Simulation summary

Compound	Space group	Functional	⟨d⟩ from the Pd site to its 8 NNs [Å]
NiPd2CuSn4	C2/m	DFT-r2SCAN	2.718
In₄Pd₃	C2/m	DFT-PBEsol	2.761